Computed values

KBiO2 (R-3m) was studied in MACE-MPA-0 (machine-learned potential) (remark: without LO-TO splitting), where its highest phonon wavenumber at q = 0 (without LO–TO splitting) equals 360 cm-1.
Within GFN1-xTB (tight binding), GaAlAs2 (P3m1) (-1.6% biaxial strain in the (0001) plane) (remark: without LO-TO splitting) is found to have a highest phonon wavenumber at q = 0 (without LO–TO splitting) of 340 cm-1.
Within PET-OMat-S+D3(BJ) (machine-learned potential), K2MgSnF6 (C2/m) (remark: without LO-TO splitting) is found to have a highest phonon wavenumber at q = 0 (without LO–TO splitting) of 453 cm-1.
Sn3GeO8 (Cmmm) was studied in GGA-PBE (remark: without LO-TO splitting), where its highest phonon wavenumber at q = 0 (without LO–TO splitting) equals 727 cm-1.
Within GGA-PBE, a sheet of WSSe (+1.2% biaxial strain in its plane) (remark: without LO-TO splitting) is found to have a highest phonon wavenumber at q = 0 (without LO–TO splitting) of 406 cm-1.
CsGeI2Br (Pmmm) (biaxial ε_∥ = +1%, (001) plane) was studied in GGA-PBEsol (remark: without LO-TO splitting), where its highest phonon wavenumber at q = 0 (without LO–TO splitting) equals 141 cm-1.
In3GaSb4 (P-43m) was studied in PET-OMAD-S (machine-learned potential) (remark: without LO-TO splitting), where its highest phonon wavenumber at q = 0 (without LO–TO splitting) equals 191 cm-1.
Within MACE-MPA-0 (machine-learned potential), TiGeSi2O8 (Imm2) (remark: without LO-TO splitting) is found to have a highest phonon wavenumber at q = 0 (without LO–TO splitting) of 876 cm-1.